## CaCdGe (P4/nmm)
BEEF-vdW results
mean density of states in a window of roughly ±0.4 eV centred on E_F: 0.234 states/eV per atom

## HfV3O8 (Immm)
r2SCAN results
mean density of states in a window of roughly ±0.4 eV centred on E_F: 0.342 states/eV per atom
spin polarization near E_F: 99.95 %
maximum zone-centre vibrational frequency of the computational cell: 780.0 1/cm
max. atomic spin moment m_s: 1.025 Bohr magnetons